Within DD-PBE0 on r2SCAN+rVV10 geometries, a (100)-oriented TiO2/ZrO2 superlattice in the rutile structure (1 and 3 cation planes in turn, stress-free, space group P2) (remark: not checked against measurements) is found to have a calculated E_gap of 4.67 eV. Within PBEsol ΔSCF on r2SCAN+rVV10 geometries, a C atom (in C2H5Zn; bonded to 3 H and C) of reacted ZnEt2 (split into C2H5Zn (on Ge) and C2H5 (on Ge)) on clean (100) surface of germanium with p(2×2) ordering of buckled dimers (coverage 0.78 per nm²) (remark: its lab check passed, but had no case like this; other products may be lower) is found to have a C 1s binding energy (referenced to the vacuum level of the adsorbate-free surface, calibrated to one measured line) of 289.08 eV. the gas-phase DI process e⁻ + Ru(C6H6)2 → 2e⁻ + Ru(C6H6)⁺ + C6H6 was studied in PBE0-D3(BJ)//ωB97X-D3(BJ) (remark: not checked against measurements), where its thermochemical reaction threshold ΔE(0 K) equals 8.17 eV. An In atom (with a share of the trapped electrons; neighbours O at 2.01, 2.10 and 2.22 Å; nearest metal Ga at 2.49 Å; 2.19 Å from the defect) at an O vacancy (charge 0; the missing O was bonded to 1 In and 2 Ga; nearest metals Ga at 1.6 Å, Ga at 1.8 Å, In at 2.2 Å, Ga at 3.2 Å and Ga at 3.5 Å) in a-In-Ga-O (cation ratio In:Ga = 1:2) was studied in LAK ΔSCF on r2SCAN geometries (remark: not checked against measurements; a learned potential made the glass), where its In 3d chemical shift in binding energy, referenced to the average of all In sites in the defect-free film equals -0.32 eV. Within optB88-vdW//r2SCAN+rVV10, the reaction O-H* + MoF6 → O-MoF5* + HF at a full inhibitor layer of trimethoxy(propyl)silane (bound by Si(nPr)(OMe)3 + H* → SiC5H13O2* + CH4O; 2.8 per nm²) on amorphous SiO2 with 4.1 OH per nm² (1.45 nm² cell) (remark: not checked against measurements; one patch of a glass that a learned potential made; the slab has a lower form) is found to have a ΔE‡ relative to the separated reactants of 1.96 eV, an energy barrier with respect to the adsorbed state of 2.34 eV, an E(adsorbed products) − E(separated reactants) of 1.74 eV and a reaction energy from the separated reactants to the separated products of 1.25 eV. W(C2H5)F3 adsorbed on W(110) was studied in rev-vdW-DF2 (remark: this method missed its lab check), where its formation energy w.r.t. W(s) + CH4(g) + HF(g) + H2(g) equals -2.20 eV. An In atom (bonded to 5 O; to 4 O without the defect; 2.61 Å from the defect) at interstitial H (charge -1; as a hydroxyl; nearest metals Zn at 2.3 Å, Zn at 2.3 Å, Zn at 2.5 Å, In at 2.6 Å and Ga at 2.7 Å) in amorphous In-Ga-Zn-O (In:Ga:Zn = 5:1:6) was studied in HSE06 on r2SCAN geometries (remark: such values missed their lab check, which had only other elements; a learned potential made the glass; it may ionize in a larger cell; metals trap two of the electrons, and in HSE06 such forms are almost never as stable as charge +1; includes a lasting rearrangement of the glass; the sign means little, as η is near 1), where its QCC C_Q for In-115 equals 174 MHz. Within r2SCAN, an isolated 0.79 nm thick (001) slab of dimolybdenum nitride [I41/amd] (12 atomic layers) is found to have an interplanar spacing after geometry optimisation (planes 1 and 2 from the top, negative owing to their interchange) of -0.303 Å, a relaxed interlayer spacing d_2,3 (layers numbered from the top) of 0.391 Å and a relaxed interlayer spacing d_3,4 (layers numbered from the top) of 1.620 Å.